Computed values

antimony tritelluride (R-3m), 2D form, N = 3 layers
functional: DFT-HSE06
calculated smallest direct gap: 0.416 eV

HfO2, (001) film, about 8 Å thick
functional: HSE06@PBE
calculated smallest direct gap: 4.837 eV